Computed values

formula  space group  method  result
Ba12Rh2Au5  C2/m  DFT-r2SCAN  DOS(EF) (with SOC) 0.63 per eV per atom
trigonal YbAs2O6  P-31m, trigonal  DFT-r2SCAN  As 4p orbital occupancy per atom 1.2; mean energy of the filled arsenic 4p states measured from the Fermi level -9.51 eV; O 2p orbital occupancy per atom 4.6; mean energy of the filled oxygen 2p states measured from the Fermi level -6.70 eV
tetragonal WPtAu  P4/nmm, tetragonal  DFT-r2SCAN  bare plasma frequency ωpl 5.71 eV; √⟨v_F²⟩ 7.09 ×10⁵ m/s; λ × ρ0 11.8 ×10⁻¹⁶ Ω m²; plasma frequency along the direction where it is lowest 3.96 eV; maximum plasma frequency 6.41 eV; figure of merit ρλ along the optimal transport axis 9.27 ×10⁻¹⁶ Ω m²
orthorhombic YMg5In6  Immm, orthorhombic  DFT-r2SCAN  average Bader charge of Y 1.39 e; average Bader charge of Mg 1.40 e; average Bader charge of In -1.40 e